Mg$_{5}$NiO$_{6}$ (space group No. 12), neutral magnesium vacancy (V$_{Mg}$) (site 1 of 3), 36-atom cell, chemical potentials of the pure elements by r²SCAN (remark: doubtful: two programs disagree under PBEsol) => defect formation energy 6.64 eV
CGe$_{4}$Si$_{9}$ (space group No. 8), neutral germanium vacancy (V$_{Ge}$) (next to 1 Ge and 3 Si), 28-atom cell, chemical potentials of the pure elements by PET-OMat-S (machine-learned potential) (remark: doubtful: a label or description may not fit the structure that was computed) => defect formation energy 2.40 eV
Mg$_{4}$O$_{8}$SiTi (space group No. 12), neutral interstitial oxygen (O$_{i}$), 28-atom cell, chemical potentials of the pure elements by r2SCAN+D3(BJ)-ATM => defect formation energy 1.19 eV
Ge$_{2}$PdSr$_{2}$ (space group No. 12), neutral germanium vacancy (V$_{Ge}$) (3-fold site), 30-atom cell, chemical potentials of the pure elements by r²SCAN => defect formation energy 1.73 eV
Mg$_{2}$O$_{4}$Zr (space group No. 227), neutral oxygen vacancy (V$_{O}$), 28-atom cell, chemical potentials of the pure elements by GGA-PBEsol => defect formation energy 6.53 eV
As$_{3}$In$_{4}$P (space group No. 31), neutral arsenic antisite on the phosphorus site (As$_{P}$), 32-atom cell, chemical potentials of the pure elements by PET-OMAD-S (machine-learned potential) => defect formation energy 0.00 eV
Al$_{3}$As$_{3}$GaP (space group No. 25), neutral phosphorus antisite on the gallium site (P$_{Ga}$), 32-atom cell, chemical potentials of the pure elements by r²SCAN => defect formation energy 2.89 eV
Hf2Se3Te (space group P2/m), neutral Se vacancy (site 3 of 3), 24-atom cell, from the pure elements by rVV10 => defect formation energy 3.79 eV
La2Pd3AuAs4 (space group P-4m2), neutral Pd vacancy (5-fold site), 30-atom cell, from the pure elements by r²SCAN => defect formation energy 1.27 eV
HfLa$_{2}$O$_{5}$ (space group No. 63), neutral lanthanum antisite on the hafnium site (La$_{Hf}$), 48-atom cell, chemical potentials of the pure elements by GGA-PBEsol => defect formation energy 3.38 eV
Mo$_{3}$S$_{9}$SeW$_{2}$, neutral sulfur vacancy (V$_{S}$) (site 8 of 9) in a sheet, 30-atom cell, chemical potentials of the pure elements by optB86b-vdW (remark: doubtful: it includes the strain energy of another functional's geometry) => defect formation energy 3.02 eV
La$_{8}$NP$_{3}$Te$_{4}$ (space group No. 166), neutral lanthanum vacancy (V$_{La}$) (next to 3 P and 3 Te), 32-atom cell, chemical potentials of the pure elements by vdW-DF2 (remark: doubtful: it includes the strain energy of another functional's geometry) => defect formation energy 2.64 eV
HfPt6Cu (space group P4/mmm), neutral Cu-on-Pt antisite (next to 4 Hf and 8 Pt), 32-atom cell, from the pure elements by GGA-PBEsol => defect formation energy 0.58 eV
MnNi$_{5}$Sb (space group No. 123), neutral antimony antisite on the nickel site (Sb$_{Ni}$) (12-fold site), 28-atom cell, chemical potentials of the pure elements by PET-OMat-S (machine-learned potential) => defect formation energy 0.56 eV
KSb$_{2}$Se$_{4}$ (space group No. 2), neutral selenium antisite on the antimony site (Se$_{Sb}$) (3-fold site), 28-atom cell, chemical potentials of the pure elements by GGA-PBEsol (remark: doubtful) => defect formation energy 1.37 eV
Ir$_{2}$Rh (space group No. 123), neutral rhodium vacancy (V$_{Rh}$), 54-atom simulation cell, Ir-rich chemical potentials by r²SCAN => defect formation energy 2.09 eV